First-principles data

Within a mean-field microkinetic model on optB88-vdW//rev-vdW-DF2 (worse than guessing on published processes), thermal ALD of TiSi2 on Si-terminated C54 TiSi2(111) using Ti(C6H6)2 followed by SiH3Cl (doses: 10 Pa for 2 s then 100 Pa for 10 s, with 5 s purges) (remark: this model missed its lab check; the model has no sink for the precursor's carbon, so any that stays limits growth; saturation is unsure, as dense layers rebuild the surface; no growth of TiSi2, with solid SiC favoured; that may be false, as this functional puts deposition too far uphill; the lack of growth may be false, as a ligand can't leave in the model) is found to have a net Si gain per ALD cycle at a substrate temperature of 100 °C of 0.00 atoms/nm² and a net Ti gain per ALD cycle at a substrate temperature of 100 °C of 0.00 atoms/nm².
the three-pulse thermal ALD process for WSi2 with WF6 first, SiH4 second and H2 third on Si-terminated tetragonal WSi2(112) (doses: 10 Pa for 2 s then 100 Pa for 10 s then 100 Pa for 10 s, with 5 s purges) was studied in a mean-field microkinetic model on optB88-vdW//rev-vdW-DF2 (worse than guessing on published processes) (remark: this model missed its lab check; some by-products' volatility is assumed; saturation is unsure, as dense layers rebuild the surface; self-limited growth; the amount may depend on the film's assumed reach), where its net Si gain per ALD cycle at a substrate temperature of 400 °C equals 23 atoms/nm² and its net W gain per ALD cycle at a substrate temperature of 400 °C equals 12 atoms/nm².
thermal ALD of TaSi2 on its own Si-terminated (10-12) face with the tantalum precursor Ta(N(CH3)2)5 followed by the co-reactants Si2Cl6 and then H2 (doses: 10 Pa for 2 s then 100 Pa for 10 s then 100 Pa for 10 s, with 5 s purges) was studied in a mean-field microkinetic model on RPBE//rev-vdW-DF2 (worse than guessing on published processes) (remark: this model missed its lab check; the model has no sink for the precursor's carbon, so any that stays limits growth; saturation is unsure, as dense layers rebuild the surface; no growth of TaSi2; that may be false, as this functional puts deposition too far uphill), where its net Si gain per ALD cycle at a substrate temperature of 100 °C equals 0.00 atoms/nm², its net Ta gain per ALD cycle at a substrate temperature of 100 °C equals 0.00 atoms/nm², its net Si gain per ALD cycle at a substrate temperature of 200 °C equals 0.00 atoms/nm², its net Ta gain per ALD cycle at a substrate temperature of 200 °C equals 0.00 atoms/nm², its net Si gain per ALD cycle at a substrate temperature of 300 °C equals 0.00 atoms/nm² and its net Ta gain per ALD cycle at a substrate temperature of 300 °C equals 0.00 atoms/nm².
Within a mean-field microkinetic model on rev-vdW-DF2 (worse than guessing on published processes), thermal ALD of TiSi films on a (210)-oriented, Si-terminated TiSi substrate (b < c < a) by successive exposures to TiCl4 and SiH3Cl (doses: 10 Pa for 2 s then 100 Pa for 10 s, with 5 s purges) (remark: this model missed its lab check; no growth of TiSi; that may be false, as this functional puts deposition too far uphill) is found to have a net Si gain per ALD cycle at a substrate temperature of 400 °C of 0.13 atoms/nm² and a net Ti gain per ALD cycle at a substrate temperature of 400 °C of 0.064 atoms/nm².